Calculated properties

WTe2, two-dimensional (2D) nanosheet by DFT (PBE) => conduction band minimum below the vacuum level 3.6 eV
NbReS4, two-dimensional (2D) nanosheet, +0.8% biaxial strain in its plane by HSE06@PBE => conduction band minimum below the vacuum level 4.3 eV
Ge2SSe, two-dimensional (2D) nanosheet, +4% uniaxial strain along a shortest lattice vector, other dimensions held by DFT (PBEsol) => conduction band minimum below the vacuum level 3.6 eV
GaAlTe2, two-dimensional (2D) nanosheet, -1.6% biaxial strain in its plane by PBE+D3(BJ) (remark: doubtful) => conduction band minimum below the vacuum level 3.5 eV
GeSe, two-dimensional (2D) nanosheet, -0.5% biaxial strain in its plane by DFT (r2SCAN) (remark: doubtful) => conduction band minimum below the vacuum level 3.3 eV
ScSbSeSTe, two-dimensional (2D) nanosheet by DFT-LDA (remark: doubtful) => conduction band minimum below the vacuum level 5.0 eV
Hf4ZrS10, two-dimensional (2D) nanosheet by HSE06@PBE => conduction band minimum below the vacuum level 4.8 eV
InSbSTe2, two-dimensional (2D) nanosheet, on the lattice of BiSbSTe2 by DFT (PBE) (remark: doubtful) => conduction band minimum below the vacuum level 5.3 eV
PbSb2Te4, two-dimensional (2D) nanosheet by PW91 => conduction band minimum below the vacuum level 4.4 eV
SnSSe, sheet by r2SCAN+rVV10 (remark: doubtful) => conduction band minimum below the vacuum level 5.3 eV
Mo2SSe3, two-dimensional (2D) nanosheet, +3% uniaxial strain along a shortest lattice vector, other dimensions held by DFT (PBEsol) (remark: doubtful) => conduction band minimum below the vacuum level 4.0 eV
SnGeHf2O6, two-dimensional (2D) nanosheet by DFT (r2SCAN) (remark: doubtful) => conduction band minimum below the vacuum level 2.7 eV
Na2H6SnSe6, two-dimensional (2D) nanosheet by PBEsol+D3(BJ) => conduction band minimum below the vacuum level 3.4 eV
GeBi2Te4, two-dimensional (2D) nanosheet, +2% biaxial strain in its plane by hybrid DFT (HSE06) (remark: doubtful) => conduction band minimum below the vacuum level 4.5 eV
WTiMoS6, two-dimensional (2D) nanosheet, -0.5% uniaxial strain in its plane, at right angles to a shortest lattice vector by PW91 => conduction band minimum below the vacuum level 5.9 eV
InSb3Te6, two-dimensional (2D) nanosheet by PBE+D3(BJ) (remark: doubtful) => conduction band minimum below the vacuum level 4.7 eV
InSe, two-dimensional (2D) nanosheet by PBEsol+D3(BJ)+SOC => conduction band minimum below the vacuum level 3.7 eV
HfZrSe2Te2, two-dimensional (2D) nanosheet, +1.5% biaxial strain in its plane by DFT (PBE) => conduction band minimum below the vacuum level 4.9 eV
AlGa5Se6, two-dimensional (2D) nanosheet by HSE06@PBE (remark: doubtful) => conduction band minimum below the vacuum level 3.5 eV
MoSTe, two-dimensional (2D) nanosheet, +1.5% biaxial strain in its plane by DFT-LDA (remark: doubtful) => conduction band minimum below the vacuum level 3.7 eV
HfSeTe, sheet by DFT (PBEsol) (remark: doubtful) => conduction band minimum below the vacuum level 5.3 eV
ZrS2, two-dimensional (2D) nanosheet, +1.5% uniaxial strain along a shortest lattice vector by WC => conduction band minimum below the vacuum level 5.3 eV
GaS, sheet, +2.4% biaxial strain in its plane by HSE06@PBE => conduction band minimum below the vacuum level 4.1 eV
Ga2TeSe, two-dimensional (2D) nanosheet, +1% biaxial strain in its plane by DFT (PBEsol) (remark: doubtful) => conduction band minimum below the vacuum level 4.3 eV
ScInSe2Te, two-dimensional (2D) nanosheet by MS2 (remark: doubtful) => conduction band minimum below the vacuum level 4.6 eV
Hf2ZrS2Se4, two-dimensional (2D) nanosheet, +0.75% uniaxial strain in its plane, at right angles to a shortest lattice vector by HSE06@PBE => conduction band minimum below the vacuum level 4.6 eV
SnSe2, two-dimensional (2D) nanosheet by DFT (r2SCAN) => conduction band minimum below the vacuum level 5.2 eV
InGa5Te6, two-dimensional (2D) nanosheet, -2.4% biaxial strain in its plane by PBE0@PBE => conduction band minimum below the vacuum level 2.9 eV
WMoS4, two-dimensional (2D) nanosheet, -1.5% biaxial strain in its plane by DFT (PBE) => conduction band minimum below the vacuum level 3.9 eV
Pt3TeSSe4, two-dimensional (2D) nanosheet, +0.8% uniaxial strain along a shortest lattice vector by DFT (PBE) (remark: doubtful) => conduction band minimum below the vacuum level 4.6 eV
PbBi2Te4, two-dimensional (2D) nanosheet by DFT (PBE) => conduction band minimum below the vacuum level 4.3 eV
Ga2SeS, two-dimensional (2D) nanosheet, +3% biaxial strain in its plane by HSE06@PBE (remark: doubtful) => conduction band minimum below the vacuum level 3.8 eV